Computed values

Task: estimate the HISS result for P_C–As_Si in 4H-silicon carbide (C_h–Si_k site pair, total magnetization 1 μ_B (q = +1) and 0 μ_B (q = 0)) (remark: one charge is never the lowest (negative U); the same atoms are lower as another defect; this method missed its lab check).
Answer: charge-state transition level (1+/0) referenced to the VBM 2.86 eV and charge-state transition level (1+/0) under the CBM 0.82 eV

Q: What does G0W0@r2SCAN + r2SCAN+rVV10 relaxation energies give for a Pd_i center in Al4Sb3As (P-43m) (ordered phase of the alloy) (remark: a lower state may be missing; spin-orbit coupling matters here, and is left out; less sure for a partly filled d or f shell; not converged with the cell's size; not checked against measurements)?
A: The charge-state transition level (1+/0) referenced to the VBM is 0.20 eV.

Q: What does HSE06 hybrid DFT give for a Ta_In center in zinc-blende indium(III) phosphide (M_tot = 1 μ_B at q = +1, M_tot = 2 μ_B at q = 0)?
A: The charge-state transition level (1+/0) referenced to the VBM is 0.94 eV and the charge-state transition level (1+/0) under the CBM is 0.41 eV.

Q: What does DD-RSH-CAM give for P on O's site in tetragonal PbTiO3 (P4mm) (on the 2c site with 2 Ti neighbours at a mean 1.97 Å) (remark: a charge may not be stable; this method missed its lab check)?
A: The charge-state transition level (6+/5+) referenced to the VBM is 2.02 eV and the charge-state transition level (6+/5+) under the CBM is 1.84 eV.

Q: What does HSE06 hybrid DFT give for C on As's site next to a vacancy of Ga in zinc-blende GaAs (F-43m) (net spin 2 μB at charge -2 and 1 μB at charge -3) (remark: the pair isn't bound at some charges)?
A: The charge-state transition level (2-/3-) referenced to the VBM is 0.67 eV and the charge-state transition level (2-/3-) under the CBM is 0.68 eV.

Task: estimate the HSE06 hybrid DFT result for an Ag_Zr center in monoclinic zirconium dioxide (M_tot = 1 μ_B at q = 0, M_tot = 0 μ_B at q = -1) (remark: one charge is never the lowest (negative U); the same atoms are lower as another defect).
Answer: charge-state transition level (0/1-) referenced to the VBM 1.08 eV and charge-state transition level (0/1-) under the CBM 4.21 eV

Task: estimate the r2SCAN with HSE06 band edges result for a Fe_i center in Al7BN8 (Cm) (ordered phase of the alloy) (remark: a lower state may be missing; less sure for a partly filled d or f shell; an unsure finite-size correction; the host's gap may be too narrow).
Answer: charge-state transition level (3+/2+) referenced to the VBM 0.44 eV and charge-state transition level (3+/2+) under the CBM 4.65 eV

Q: What does DD-r2SCAN give for a N_i center in HZO (Pc) (μ_tot(q = +5) = 0 μB, μ_tot(q = +4) = 1 μB, q = +5 in a metastable atomic configuration) (remark: one charge is never the lowest (negative U); an unsure charge correction; a lower structure may be missing; the host itself traps this carrier about as well)?
A: The charge-state transition level (5+/4+) referenced to the VBM is 0.46 eV and the charge-state transition level (5+/4+) under the CBM is 5.87 eV.

Q: What does HSE06 hybrid DFT give for Ge on Si's site in Si2N2O (Cmc21) (net spin 1 μB at charge -1 and 0 μB at charge -2) (remark: one charge is never the lowest (negative U); it has rearranged away from the named sites; the same atoms are lower as another defect)?
A: The charge-state transition level (1-/2-) referenced to the VBM is 4.97 eV and the charge-state transition level (1-/2-) under the CBM is 1.62 eV.

Task: estimate the HSE06 hybrid DFT result for a Cr_i center in B-niobium(V) oxide (C2/c) (remark: a lower state may be missing; less sure for a partly filled d or f shell; an unsure finite-size correction; the host's gap is unsure; this method missed its lab check).
Answer: charge-state transition level (6+/5+) referenced to the VBM 0.39 eV and charge-state transition level (6+/5+) under the CBM 3.69 eV

Task: estimate the r2SCAN with HSE06 band edges result for a Pb_Mg center in magnesium aluminum oxide spinel (Fd-3m) (remark: spin-orbit coupling matters here, and is left out; the host's gap may be too narrow).
Answer: charge-state transition level (2+/1+) referenced to the VBM 2.56 eV, charge-state transition level (2+/1+) under the CBM 4.62 eV, charge-state transition level (1+/0) referenced to the VBM 3.40 eV and charge-state transition level (1+/0) under the CBM 3.79 eV

Q: What does HISS give for a Sb_La center in A-type lanthana (M_tot = 1 μ_B at q = +1, M_tot = 0 μ_B at q = 0) (remark: one charge is never the lowest (negative U); this method missed its lab check)?
A: The charge-state transition level (1+/0) referenced to the VBM is 2.38 eV and the charge-state transition level (1+/0) under the CBM is 3.51 eV.